formula, system, method, remark, bond length Ta-H [Å], shortest bond length Ta-Ta [Å], longest bond length Ta-Ta [Å], bond length Ta-Cl (to the adsorbate) [Å]
bare Ta(110), "surface Ta atom (bonded to H and 10 Ta, and to Cl of the adsorbate; 0.1 Å above the adsorbate-free surface's top heavy atom) beside reacted HCl (split into Cl (on Ta) and H (on Ta)), coverage 0.81 per nm²", r²SCAN+rVV10, other products may be lower, 2.03, 2.81, 3.30, 2.70